DFT results

According to HSE06, O vacancy in the vicinity of the a-InGaZnO4/a-SiO2 interface (model no. 2) (z = 4.4 Å into a-SiO2 (z = 0 at interface 2), bonding neighbors: 2 Si) (remark: one site in one model; this method missed its lab check) has an ε(+2/0) − E_VBM, a-InGaZnO4 of 1.62 eV, an Ec − E(+2/0), amorphous InGaZnO4 of 1.00 eV, an ε(+2/0) − E_VBM, a-SiO2 of 2.59 eV and an Ec − E(+2/0), amorphous SiO2 of 4.88 eV.